First-principles data

gas-phase reaction CoCp(CO) + SiH3NHSiH3 → CoH(N(SiH3)2)Cp(CO), second reactant: a molecular model of an imide bridge; surface modeled: silicon nitride; ωB97X-D3(BJ); Hirshfeld charge on the Co in the first reactant 0.15 e; H-N distance (reacting bond in the second reactant) 1.01 Å; H-N Mayer bond order (reacting bond in the second reactant) 0.91
gas-phase oxidative addition of HI to Co(CO)2(NO) to form CoHI(CO)2(NO); ωB97X-D3(BJ) (remark: spin-contaminated); Hirshfeld charge on the Co in the first reactant 0.10 e
gas-phase oxidative addition of N2H4 to Co(CO)3 to form Co(NH2)2(CO)3; ωB97X-D3(BJ); Hirshfeld charge on the Co in the first reactant 0.06 e; N-N distance (reacting bond in the second reactant) 1.42 Å; N-N Mayer bond order (reacting bond in the second reactant) 1.08; Hirshfeld charge on the N at the reaction site in the second reactant -0.23 e
gas-phase oxidative addition of HI to Co(CO)3 to form CoHI(CO)3; ωB97X-D3(BJ); Hirshfeld charge on the Co in the first reactant 0.06 e; I-H distance (reacting bond in the second reactant) 1.61 Å; I-H Mayer bond order (reacting bond in the second reactant) 0.99; Hirshfeld charge on the I in the second reactant -0.06 e
the gas-phase oxidative addition Co(CH2CHCH2)(CO)2 + Si2H6 → Co(CH2CHCH2)(SiH3)2(CO)2; ωB97X-D3(BJ); Hirshfeld charge on the Co in the first reactant -0.01 e; Si-Si distance (reacting bond in the second reactant) 2.33 Å; Si-Si Mayer bond order (reacting bond in the second reactant) 0.95; Hirshfeld charge on the Si at the reaction site in the second reactant 0.2 e
Co(CO)2(NO) + N2O → CoO(CO)2(NO) + N2 (O transfer, gas phase); ωB97X-D3(BJ) (remark: spin-contaminated); Hirshfeld charge on the Co in the first reactant 0.10 e